Computed values

MoOI4 (space group I4/m)
functional: rev-vdW-DF2
mass density: 5.700 g/cm³
average nearest-neighbor distance: 2.445 Å
cell parameter a: 9.774 Å
lattice parameter c: 3.779 Å
average I nearest-neighbor distance: 2.723 Å

PdPtNi4B2 (space group Amm2)
functional: r2SCAN
mass density: 11.20 g/cm³
average nearest-neighbor distance: 2.088 Å
cell parameter a: 6.772 Å
unit-cell edge length b: 2.950 Å
lattice parameter c: 8.277 Å
mean bond length at the Pt site for 15-fold coordination: 2.627 Å

Au8Sn (space group I4/mmm)
functional: r2SCAN
mass density: 17.25 g/cm³
average nearest-neighbor distance: 2.919 Å
mean bond length at the Au site for 12-fold coordination: 2.947 Å

Rb2GeClI3 (space group Immm)
functional: r2SCAN
mass density: 3.837 g/cm³
average nearest-neighbor distance: 3.090 Å
cell parameter a: 5.252 Å
unit-cell edge length b: 5.811 Å
lattice parameter c: 18.71 Å
average I nearest-neighbor distance: 2.996 Å

Cu3Ag3Sn2Sb2 (space group Pm)
functional: PBEsol
mass density: 8.726 g/cm³
average nearest-neighbor distance: 2.661 Å
cell parameter a: 5.382 Å
unit-cell edge length b: 4.240 Å
β angle of the conventional unit cell: 99.02 deg
mean bond length at the Ag site for 10-fold coordination: 2.870 Å

Ti2MnCo6As6 (space group R-3)
functional: r2SCAN
mass density: 7.199 g/cm³
average nearest-neighbor distance: 2.339 Å
cell parameter a: 6.581 Å
lattice parameter c: 17.59 Å
mean bond length at the Ti site for 6-fold coordination: 2.608 Å
mean bond length at the Mn site for 6-fold coordination: 2.818 Å

RhIr8 (space group I4/mmm)
functional: PBEsol
mass density: 21.60 g/cm³
average nearest-neighbor distance: 2.699 Å
cell parameter a: 8.119 Å
lattice parameter c: 3.827 Å
mean bond length at the Ir site for 12-fold coordination: 2.706 Å

Na6AsPS8 (space group Pm)
functional: HSE06
mass density: 1.954 g/cm³
average nearest-neighbor distance: 2.332 Å
cell parameter a: 6.803 Å
unit-cell edge length b: 8.518 Å
lattice parameter c: 7.336 Å
β angle of the conventional unit cell: 90.26 deg